DFT results

formula & system & theory & remark & result \\
\hline
α-cristobalite SiO$_2$(101) slab with single (Q3) silanols at a coverage of 4.9 nm⁻² & C atom (in C16H41HfN4; bonded to 3 H and C; 2.5 Å above the adsorbate-free surface's top heavy atom) of reacted Hf(NEt2)4 (turned into C16H41HfN4 (with H from the slab, on O)), adsorption density 0.61 nm⁻² & r2SCAN+rVV10 & other products may be lower & interatomic distance between bonded C and H atoms 1.09 Å; d(C–C) 1.52 Å \\
Cl–Si(100)(2×1) with one Si–Cl bond per dimer atom & C atom (bonded to H, C and N; one of 2 alike) of intact adsorbed imidazole, adsorption density 0.85 nm⁻² & r2SCAN+rVV10 & a bond of the surface opens & interatomic distance between bonded C and H atoms 1.08 Å; d(C–C) 1.36 Å; interatomic distance between bonded C and N atoms 1.39 Å; perpendicular height above the outermost heavy atom of the adsorbate-free substrate 0.9 Å \\
clean m-HfO$_2$($\bar{1}$11) & C atom (bonded to 3 H and C; one of 2 alike) of intact adsorbed iPrOH, adsorption density 0.76 nm⁻² & r2SCAN+rVV10 & - & interatomic distance between bonded C and H atoms 1.09 Å; d(C–C) 1.51 Å; perpendicular height above the outermost heavy atom of the adsorbate-free substrate 3.0 Å \\
bare (110)-oriented molybdenum surface & C atom (in C2H6N; bonded to 3 H and N; one of 2 alike) of the adsorbed product of the step SiMe3(NMe2) → SiMe3* + NMe2*, adsorption density 0.89 nm⁻² & r2SCAN+rVV10 & the product may have lower forms & interatomic distance between bonded C and H atoms 1.10 Å; interatomic distance between bonded C and N atoms 1.47 Å; perpendicular height above the outermost heavy atom of the adsorbate-free substrate 2.7 Å \\
bare Ru(0001) & C atom (in C6H14NSi; bonded to H, N and 2 C; one of 2 alike) of reacted SiH3(NiPr2) (split into C6H14NSi (on Ru) and 3 × H (on Ru)), coverage 0.99 per nm² & r2SCAN+rVV10 & other products may be lower & interatomic distance between bonded C and H atoms 1.09 Å; interatomic distance between bonded C and N atoms 1.47 Å; d(C–C) 1.53 Å; perpendicular height above the outermost heavy atom of the adsorbate-free substrate 4.4 Å \\
Al$_2$O$_3$ (amorphous, 7.2 surface F per nm²) & C atom (in CH3; bonded to 3 H, and to Al of the surface) of reacted AlMe3 (split into C2H6Al (on F) and CH3 (on Al)), adsorption density 0.90 nm⁻² & r2SCAN+rVV10 & one small patch, and a learned potential made the glass; the surface is metastable, as it has a lower form; other products may be lower & interatomic distance between bonded C and H atoms 1.09 Å; C–Al bond length to the surface 1.93 Å; perpendicular height above the outermost heavy atom of the adsorbate-free substrate 0.7 Å \\
Ir(111), with a quarter layer of O in fcc hollows (2×2) & C atom (in C4H10AlO; bonded to H, O and 2 C) of reacted AlMe2(OiPr) (split into C4H10AlO (on Ir and O) and CH3 (on O)), coverage 0.98 per nm² & r2SCAN+rVV10 & other products may be lower & interatomic distance between bonded C and H atoms 1.10 Å; interatomic distance between bonded C and O atoms 1.44 Å; minimum bond distance r$_{min}$(C–C) 1.51 Å; C-C bond length (max) 1.52 Å; perpendicular height above the outermost heavy atom of the adsorbate-free substrate 2.1 Å \\
bare C54-TiSi2(001) & C atom (bonded to H, 2 C and Co, and to Ti of the surface; C-C 1.43 Å, C-Co 2.16 Å, C-surface Ti 2.33 Å) of intact adsorbed CoCp2, coverage 0.64 per nm² & r2SCAN+rVV10 & the thin slab distorts; the surface is metastable, as it has a lower form; partly dissociated, with a bond stretched by over 18% & interatomic distance between bonded C and H atoms 1.11 Å; perpendicular height above the outermost heavy atom of the adsorbate-free substrate 2.6 Å \\